Calculated properties

r2SCAN+rVV10 run on film of Ti (0001) [P63/mmc] on ZnSiN2 (120) [Pna21] (remark: this method failed a lab check: work of separation) finished: W_sep = 3.90 J/m^2
r2SCAN+rVV10 run on film of HfGe2 (010) [Cmcm] on HgF2 (110) [Fm-3m] (remark: this method failed a lab check: work of separation) finished: W_sep = 3.74 J/m^2